## Pt2Se3S (space group P-3m1), (01-14) surface
r²SCAN+rVV10 results
work function: 5.5 eV

## Cs2GeO3 (space group Cmcm), (100) surface
r²SCAN results
ionization energy: 3.5 eV

## rhombohedral Mo$_3$Zr$_3$Sb$_4$Te$_{10}$ (space group R3m)
r²SCAN+rVV10 results
calculated band gap: 0.5 eV

## rhombohedral GaZn$_3$Cu$_4$ (space group R-3m)
r²SCAN results
volume: 13 Å³/atom